[transition-state theory on r2SCAN+rVV10] amorphous SiO2 with 4.1 OH per nm², (cyclopentadienyl)tris(dimethylamido)hafnium adsorbed on a full inhibitor layer of bis(dimethylamino)dimethylsilane (bound by SiMe2(NMe2)2 + H* → SiC4H12N* + C2H7N; 2.1 per nm²), 1.45 nm² cell, gas at 10 Pa (remark: not checked against measurements; one patch of a glass that a learned potential made; the slab has a lower form; with estimated vibrations): log10(θ) at adsorption-desorption equilibrium for the intact molecule, 250 °C, reactions ignored = -8.5
[HSE06 on r2SCAN geometries] amorphous In-Ga-Zn-O (In:Ga:Zn = 1:2:1), Ga atom (bonded to 5 O at 1.86 to 2.00 Å), defect-free, quenched sample 3 (remark: such values missed their lab check; a learned potential made the glass): C_Q(⁷¹Ga) = 14.5 MHz
[HSE06 ΔSCF] amorphous Y2O3 on amorphous SiO2, Y atom (bonded to 5 O at 2.14 to 2.32 Å; 2.1 Å into the amorphous Y2O3 from the interface) in a stack (remark: atoms' shifts narrowly missed their lab check; one small model of the interface): Y 3d XPS peak shift towards higher binding energy from the average position inside the amorphous Y2O3 = 0.52 eV
[LAK with a full core hole on r2SCAN geometries] amorphous In-Ga-Zn-O (In:Ga:Zn = 1:3:6), O atom (neighbours Ga at 1.87 Å (which has 4 O), Zn at 1.97 Å (4 O), Zn at 1.97 Å (4 O), Zn at 2.25 Å (5 O)), defect-free, quenched sample 2, 1 eV broadening, energy scale calibrated to ZnO's measured peak (remark: such values missed their lab check; a learned potential made the glass): oxygen K-edge photoabsorption onset (defined by σ reaching 0.25 Mb) = 532.19 eV, center of gravity of the O K-edge absorption from 528 to 548 eV = 538.59 eV, X-ray absorption peak energy Ep (O K edge, 1st of 3 peaks) = 535.0 eV, energy of the 2nd of 3 maxima in the oxygen K-edge X-ray absorption spectrum = 537.2 eV, photon energy at the 3rd of 3 O K-edge absorption maxima = 541.8 eV